rMGGAC predicts that Cd2ZnTe3 [P3m1] (biaxially strained by +1% in the (0001) plane) has a theoretical bandgap energy of 1.97 eV.
DD-r²SCANH predicts that ordered KI0.25Cl1.75 [P1] has a theoretical bandgap energy of 3.93 eV.
LDA predicts that GaAl6Sb3As4 [C2/m] has a theoretical bandgap energy of 0.00 eV.
HISS+SOC predicts that SrPbSb2O4Cl2 [Amm2] has a theoretical bandgap energy of 3.94 eV.
WC predicts that ordered Si0.5Ge0.5 [P-3m1] (biaxially strained by -0.75% in the (0001) plane) (remark: doubtful: the gap is so narrow that the bands may be crossed or inverted) has a theoretical bandgap energy of 0.05 eV. As measured, Si0.5Ge0.5 (alloy, amorphous) has an optical gap of 1.45 eV (film, hydrogenated a-Si,Ge:H, about 50 at.% Ge, glow discharge, Tauc plot).
PBEsol0 predicts that NaLiNb2O4 [P-3m1] (m/n superlattice, m = 1, n = 1) has a theoretical bandgap energy of 3.02 eV.
BEEF-vdW predicts that SrRhSi [P4/nmm] (same cell size and shape as SrCoSi) has a theoretical bandgap energy of 0.00 eV.
evGW0@r²SCAN predicts that AuAsS2 [P-1] has a theoretical bandgap energy of 1.18 eV.
HSEsol predicts that Ge4P5N3 [R3] has a theoretical bandgap energy of 0.00 eV.
r2SCAN gives alpha-cobalt metal [P63/mmc] (-1% uniaxial deformation along [1-100]) a theoretical bandgap energy of 0.00 eV. Measurements on unstrained Co (P63/mmc) find a band gap of 0 eV (a metal, no gap).
HSE06 predicts that Mg3Zn3S2Te4 [P3m1] (same cell size and shape as Cd3Zn3S2Te4) has a theoretical bandgap energy of 1.41 eV.
DD-RSH-CAM gives KRb2VO4 [I-42m] (under 2.5 GPa pressure) a theoretical bandgap energy of 7.69 eV.
r2SCAN gives Zr3C2N [P-3m1] a theoretical bandgap energy of 0.00 eV.
PBEsol predicts that PdAg2I6 [P-31m] has a theoretical bandgap energy of 0.00 eV.
rev-vdW-DF2 gives Ag6Zn [C2/m] a theoretical bandgap energy of 0.00 eV.
BEEF-vdW gives BaCu3O4 [Cmmm] (ε_biax = +3% in the (010) plane, all other strains zero) a theoretical bandgap energy of 0.00 eV.
BLYP predicts that copper(II) carbodiimide [Cmcm] has a theoretical bandgap energy of 0.00 eV.
HSE06 predicts that Cd4SnTe5 [I4/mmm] has a theoretical bandgap energy of 0.00 eV.
HSE06 gives TiSnTe [P4/nmm] a theoretical bandgap energy of 0.00 eV.
vdW-DF3-opt1 predicts that stannite Cu2ZnGeSe4 [I-42m] has a theoretical bandgap energy of 0.00 eV. When Cu2ZnGeSe4 (phase not stated) is measured, the band gap is 1.57 eV (300 K, direct, average or recommended value).
GLLB-SC gives cubic perovskite CsHgF3 [Pm-3m] (-3.6% biaxial strain in the (111) plane) a theoretical bandgap energy of 2.59 eV.
PBE0+SOC predicts that Au2MgSiTe4 [I-4] has a theoretical bandgap energy of 1.34 eV.
GFN1-xTB (tight binding) gives CuBr3 [R-3m] a theoretical bandgap energy of 0.57 eV.
HSE06 predicts that Fe7Al2 [P-3m1] has a theoretical bandgap energy of 0.00 eV.